Computed values

An O atom (neighbours Ga at 1.96 Å (which has 4 O), In at 2.09 Å (5 O), In at 2.17 Å (5 O), Zn at 2.25 Å (5 O); 1.8 Å from the defect) at an O vacancy (charge +2; the missing O was bonded to 2 In and 1 Ga; nearest metals In at 2.0 Å, Ga at 2.1 Å, Ga at 2.5 Å, In at 2.7 Å and Ga at 3.3 Å) in InGaZnO4 (amorphous, quench rate = 3 K/ps) (1 eV broadening, energy scale calibrated to ZnO's measured peak) was studied in LAK with a full core hole on r2SCAN geometries (remark: not checked against measurements; a learned potential made the glass), where its O K-edge XAS peak cross-section (1st of 2 peaks) equals 1.35 Mb and its oxygen K-edge photoabsorption cross section at peak 2 of 2 equals 0.64 Mb.